DFT results

- In5GaN4As2 (space group P31m): SevenNet-0 (machine-learned potential) single-crystal elastic constant C44 21.41 GPa, Poisson's ratio νH in the Hill approximation 0.366, Vickers hardness (empirical model) 3.565 GPa, vL (polycrystal) 4.255 km s⁻¹, vt (polycrystal) 1.954 km s⁻¹, θD^el 245.6 K
- delta-titanium nitride, uniaxially strained by +1% along [001]: MEAM (force field) frequency of the lowest Γ-point optical mode (negative values denote imaginary frequencies) 422.9 1/cm